r2SCAN+U+rVV10 run on MnICl (Pmn2₁, #31) finished: site magnetic moment (max.) = 4.48 μ_B, saturation magnetization = 0.00 T, min(E_non-FM) − E_FM = -23 meV per magnetic atom
DFT-r2SCAN run on Sc₄Pt₆Ga₇ (Im3̄m, #229) finished: average volume per atom = 17 A^3/atom
DFT-r2SCAN run on NiO(OH) (C2/c) finished: calculated E_g (direct) = 0.81 eV
DFT-r2SCAN run on Na₂OsO₄ (P6̄2m, #189) finished: ρ = 6.06 g cm⁻³, formation energy ΔE_cp relative to the most competing phases = 10 meV atom⁻¹, cohesive energy of the solid = 4.61 eV per atom
DFT-r2SCAN run on Zn₃Sn₃As₂P₄ (Cm, #8) finished: average volume per atom = 23 A^3/atom
DFT-r2SCAN run on LaTa₃ (Fm3̄m, #225) finished: ρ = 13.71 g cm⁻³, formation energy ΔE_cp relative to the most competing phases = 562 meV atom⁻¹, cohesive energy of the solid = 6.39 eV per atom, density of states at the Fermi energy = 1.40 per eV per atom
DFT-r2SCAN run on LiVO₂ (C2/m, #12) finished: ρ = 4.25 g cm⁻³, formation energy ΔE_cp relative to the most competing phases = 32 meV atom⁻¹, cohesive energy of the solid = 5.53 eV per atom [experimental value: LiVO2 (R-3m): density = 4.4 g/cm³]
DFT-r2SCAN run on La2(CN2)3 (C2/m) finished: static relative permittivity = 12
r2SCAN+rVV10 run on caesium triborate (P2₁2₁2₁, #19) finished: ΔE_f = -2.6 eV per atom
DFT-r2SCAN run on LuSeF (P6₃/mmc, #194) finished: ΔE_f = -3.1 eV per atom
DFT-r2SCAN run on osmium monoboride (P6₃/mmc, #194) finished: ΔE_f = 0.1 eV per atom
DFT-r2SCAN run on LiRuO₃ (R3c, #161) finished: ρ = 5.39 g cm⁻³, cohesive energy of the solid = 4.75 eV per atom
DD-r2SCANH with spin-orbit coupling run on NaLi₃MoO₅ (P1̄, #2) finished: calculated energy gap = 5.6 eV
r2SCAN+rVV10 run on Ba₃Yb₂O₅Br (P4/mmm, #123) (remark: the magnetic order is undecided) finished: site magnetic moment (max.) = 0.50 μ_B, saturation magnetization = 0.05 T, spin polarization ratio at the Fermi energy (absolute value) = 100 %, min(E_non-FM) − E_FM = 0.0 meV per magnetic atom
DFT-PBE run on Li₃Ga₂ (R3̄m, #166) finished: net spin moment = 0.0 Bohr magnetons per atom
DFT-PBE run on trisodium thioantimonite (R3m, #160) finished: net spin moment = 0.0 Bohr magnetons per atom